Within r2SCAN+U and HSE06, Zn3Mn9O16 in P-4m2 (remark: signs depend on the cell's orientation) is found to have a d15 of 1.3 pC/N and a d31 of 0.3 pC/N.
Within r2SCAN, MgZnS2 in Pna2_1 (remark: signs depend on the cell's orientation) is found to have a d15 of -7.8 pC/N, a d24 of -6.8 pC/N, a d31 of -2.8 pC/N, a d32 of -3.2 pC/N and a d33 of 5.9 pC/N.
Within r2SCAN, Ag2In2GeS6 in Cc (remark: signs depend on the cell's orientation) is found to have a d31 of 0.1 pC/N, a d32 of 5.3 pC/N, a d33 of -8.5 pC/N and a d35 of -7.6 pC/N.
Within r2SCAN, Ag2MgSiSe3S in Cm (remark: signs depend on the cell's orientation) is found to have a d11 of -1.0 pC/N, a d12 of -0.1 pC/N, a d13 of 1.1 pC/N, a d15 of -9.5 pC/N, a d24 of 12.3 pC/N and a d26 of 1.8 pC/N.
Within r2SCAN, Zr2ON2 in P1 (remark: signs depend on the cell's orientation) is found to have a d31 of -0.4 pC/N, a d32 of 0.4 pC/N, a d33 of -0.1 pC/N, a d34 of 0.8 pC/N, a d35 of 0.7 pC/N and a d36 of 0.3 pC/N.
MgGaAlSe4 in I-4 was studied in r2SCAN+rVV10 and r2SCAN (remark: signs depend on the cell's orientation), where its d14 equals 4.3 pC/N, its d15 equals -1.0 pC/N, its d31 equals -1.4 pC/N and its d36 equals 7.8 pC/N.
Within r2SCAN+U and PBEsol+U, PtCrSbO6 in P42nm (remark: signs depend on the cell's orientation) is found to have a d15 of -0.7 pC/N, a d31 of -0.2 pC/N and a d33 of 0.3 pC/N.
LaBiAl2O6 in Imm2 was studied in r2SCAN (remark: signs depend on the cell's orientation), where its d15 equals 38.1 pC/N, its d24 equals 5.7 pC/N, its d31 equals 4.7 pC/N, its d32 equals -1.5 pC/N and its d33 equals 10.1 pC/N.
Within r2SCAN, Sr3Lu4O9 in R3 (remark: signs depend on the cell's orientation) is found to have a d11 of -1.7 pC/N, a d14 of 0.7 pC/N, a d15 of 0.3 pC/N, a d22 of 0.3 pC/N, a d31 of 0.6 pC/N and a d33 of -3.5 pC/N.
CuScTe2 in R3m was studied in r2SCAN+rVV10 and r2SCAN (remark: signs depend on the cell's orientation), where its d15 equals 12.5 pC/N, its d22 equals -6.8 pC/N, its d31 equals 1.5 pC/N and its d33 equals -0.8 pC/N.
Within r2SCAN+rVV10 and r2SCAN, BGGSe in P1 (remark: signs depend on the cell's orientation) is found to have a d21 of 1.7 pC/N, a d22 of -6.3 pC/N, a d23 of 1.3 pC/N, a d24 of -0.2 pC/N, a d25 of -16.3 pC/N and a d26 of -8.0 pC/N.
Within r2SCAN+U and HSE06, thiospinel CuFeCr4S8 (remark: signs depend on the cell's orientation) is found to have a d14 of -0.6 pC/N.
Within r2SCAN+U and HSE06, SrLaFeSnO6 in Pc (remark: signs depend on the cell's orientation) is found to have a d11 of -1.8 pC/N, a d12 of -0.3 pC/N, a d13 of 1.3 pC/N, a d15 of -1.2 pC/N, a d24 of 1.1 pC/N and a d26 of -1.0 pC/N.
Within r2SCAN, Sn3GeO5 in P2_1 (remark: signs depend on the cell's orientation) is found to have a d14 of -16.9 pC/N, a d16 of 4.8 pC/N, a d21 of 3.8 pC/N, a d22 of -3.5 pC/N, a d23 of 1.3 pC/N and a d25 of 0.4 pC/N.
SD-Li2PO2N was studied in r2SCAN (remark: signs depend on the cell's orientation), where its d15 equals -3.5 pC/N, its d24 equals -1.6 pC/N, its d31 equals -2.2 pC/N, its d32 equals -3.1 pC/N and its d33 equals 5.0 pC/N.
Sr2TaN3 in Cmc21 was studied in r2SCAN (remark: signs depend on the cell's orientation), where its d15 equals 4.3 pC/N, its d24 equals 2.1 pC/N, its d31 equals 6.7 pC/N, its d32 equals 10.5 pC/N and its d33 equals -21.7 pC/N.
Within r2SCAN+U and HSE06, Ca2VO4 in I-42d (remark: signs depend on the cell's orientation) is found to have a d14 of -1.3 pC/N and a d36 of 16.3 pC/N.
CoMnSe2 in P-4m2 was studied in r2SCAN+U+rVV10 and HSE06 (remark: signs depend on the cell's orientation), where its d15 equals 10.9 pC/N and its d31 equals 5.3 pC/N.
Within r2SCAN, La3ZnAlS7 in P63 (remark: signs depend on the cell's orientation) is found to have a d14 of -0.1 pC/N, a d15 of 4.2 pC/N, a d31 of 15.5 pC/N and a d33 of -42.9 pC/N.
Within r2SCAN, Nb3O7F in Cm (remark: signs depend on the cell's orientation) is found to have a d31 of -1.0 pC/N, a d32 of -1.6 pC/N, a d33 of 7.3 pC/N and a d35 of 0.3 pC/N.
Within r2SCAN and HSE06, La3MnGaS7 in P6_3 (remark: signs depend on the cell's orientation) is found to have a d14 of 1.4 pC/N, a d15 of -3.1 pC/N, a d31 of -17.4 pC/N and a d33 of 50.1 pC/N.
CaAs2S4 in P1 was studied in r2SCAN+rVV10 and r2SCAN (remark: signs depend on the cell's orientation), where its d21 equals -1.9 pC/N, its d22 equals 3.4 pC/N, its d23 equals 0.8 pC/N, its d24 equals 7.6 pC/N, its d25 equals -0.4 pC/N and its d26 equals 0.0 pC/N.
Within r2SCAN, Cu2GaAlSe2S2 in C2 (remark: signs depend on the cell's orientation) is found to have a d14 of 0.6 pC/N, a d16 of 1.0 pC/N, a d21 of 0.8 pC/N, a d22 of -0.3 pC/N, a d23 of -0.5 pC/N and a d25 of 0.9 pC/N.
Within r2SCAN and HSE06, CuP3O9 in Cc (remark: signs depend on the cell's orientation) is found to have a d31 of -0.2 pC/N, a d32 of -0.7 pC/N, a d33 of 0.6 pC/N and a d35 of 1.7 pC/N.